MgCdZn4S6 in P3m1 by DFT-PBEsol (remark: without LO-TO splitting) -> ω_max(Γ) 394 cm-1
La2CoN3 in Immm by DFT-PBEsol (remark: without LO-TO splitting) -> ω_max(Γ) 528 cm-1
Ir4Cu in I4/m by MACE-MPA-0 (machine-learned potential) (remark: without LO-TO splitting) -> ω_max(Γ) 175 cm-1
B7Bi3As2Sb2 in R3m by PET-MAD-S 1.6 (machine-learned potential) (remark: without LO-TO splitting) -> ω_max(Γ) 680 cm-1
ordered In0.4Ga0.2Al0.4N in I-4m2 by PET-OMAD-S (machine-learned potential) (remark: without LO-TO splitting) -> ω_max(Γ) 728 cm-1
NbRuCu in I4mm by DFT-PBEsol (remark: without LO-TO splitting) -> ω_max(Γ) 243 cm-1
Co3SiTe4 in I-42m by PET-OMat-S (machine-learned potential) (remark: without LO-TO splitting) -> ω_max(Γ) 300 cm-1
PtNi8 in I4/mmm by PET-OMat-S (machine-learned potential) (remark: without LO-TO splitting) -> ω_max(Γ) 271 cm-1
CdHfNbC in P2/m by DFT-PBEsol (remark: without LO-TO splitting) -> ω_max(Γ) 657 cm-1
ordered Mg0.2Zn0.8S0.2Se0.8 in R3m by MACE-MPA-0 (machine-learned potential) (remark: without LO-TO splitting) -> ω_max(Γ) 319 cm-1
Mn5Ni in P-62m by PET-OMat-S (machine-learned potential) (remark: without LO-TO splitting) -> ω_max(Γ) 274 cm-1
Ca2Al2Te5 in P-3m1 by rev-vdW-DF2 (remark: without LO-TO splitting) -> ω_max(Γ) 389 cm-1
YCuAlGa in Cmc21 by PET-OMat-S (machine-learned potential) (remark: without LO-TO splitting) -> ω_max(Γ) 312 cm-1
C6H8N2O2 in P21/c, under 6 GPa by rVV10 (remark: without LO-TO splitting) -> ω_max(Γ) 3144 cm-1
CeCu2Sn2 in I4/mmm by PET-OMat-S (machine-learned potential) (remark: without LO-TO splitting) -> ω_max(Γ) 198 cm-1
VNiGa in P63/mmc by hybrid DFT (HSE06) (remark: without LO-TO splitting) -> ω_max(Γ) 283 cm-1